DFT results

* hexagonal CrSi<sub>2</sub>, +1% [0001] uniaxial strain: SevenNet-0 (machine-learned potential) lowest optical phonon frequency at Γ (imaginary shown as negative) 118.5 cm-1
* ordered In<sub>0.5</sub>Al<sub>0.5</sub>Bi (R-3m, No. 166): MACE-MPA-0 (machine-learned potential) lowest optical phonon frequency at Γ (imaginary shown as negative) 44.25 cm-1
* ordered W<sub>0.6</sub>Mo<sub>0.4</sub>N (P-6m2, No. 187): PET-MAD-S 1.6 (machine-learned potential) lowest optical phonon frequency at Γ (imaginary shown as negative) 49.10 cm-1
* ordered CuIn<sub>0.5</sub>Al<sub>0.5</sub>O<sub>2</sub> (C2/m, No. 12): SevenNet-0+D3(BJ) (machine-learned potential) lowest optical phonon frequency at Γ (imaginary shown as negative) 99.61 cm-1
* CrHfCN (R3m, No. 160): SevenNet-l3i5 (machine-learned potential) (remark: not the ground state) lowest optical phonon frequency at Γ (imaginary shown as negative) 118.7 cm-1
* Ga3PAsSb (P3m1): PBEsol lowest optical phonon frequency at Γ (imaginary shown as negative) 43.42 cm-1
* stumpflite (PtSb), (11-20)-plane biaxial strain: +2%: PET-OMAD-S (machine-learned potential) lowest optical phonon frequency at Γ (imaginary shown as negative) 47.39 cm-1
* ThOs<sub>2</sub>Si<sub>2</sub> (I4/mmm, No. 139), +3% axial strain along [001] at fixed cross-section: PBEsol lowest optical phonon frequency at Γ (imaginary shown as negative) 91.57 cm-1
* trigonal Se (P3221): r2SCAN lowest optical phonon frequency at Γ (imaginary shown as negative) 92.82 cm-1
* cubic CsPbBr<sub>3</sub> (Pm-3m, No. 221), strained +5.4% in shear between [110] and [001]: PET-OMAD-S (machine-learned potential) lowest optical phonon frequency at Γ (imaginary shown as negative) -25.70 cm-1
* cubic CaF<sub>2</sub>, +1.5% axial strain along [110] at fixed cross-section: PET-OMAD-S (machine-learned potential) lowest optical phonon frequency at Γ (imaginary shown as negative) 234.9 cm-1
* ordered Sc<sub>0.75</sub>Al<sub>0.25</sub>N (C2/m, No. 12): PBE lowest optical phonon frequency at Γ (imaginary shown as negative) 182.2 cm-1
* ordered Sn<sub>0.2</sub>Si<sub>0.8</sub>C (R3m, No. 160): PET-OMat-S (machine-learned potential) lowest optical phonon frequency at Γ (imaginary shown as negative) 107.1 cm-1
* Pb<sub>5</sub>HgS<sub>6</sub> (P-6m2, No. 187): PET-OMat-S (machine-learned potential) lowest optical phonon frequency at Γ (imaginary shown as negative) 18.14 cm-1
* ordered Ta<sub>0.5</sub>Nb<sub>0.5</sub>Al<sub>3</sub> (Cmmm, No. 65), (010)-plane biaxial strain: -1.5%: MACE-MPA-0 (machine-learned potential) lowest optical phonon frequency at Γ (imaginary shown as negative) 137.2 cm-1
* ordered In<sub>0.5</sub>Ga<sub>0.5</sub>P<sub>0.5</sub>As<sub>0.5</sub> (R3m, No. 160), (0001)-plane biaxial strain: +2.4%: GFN1-xTB (tight binding) lowest optical phonon frequency at Γ (imaginary shown as negative) 38.91 cm-1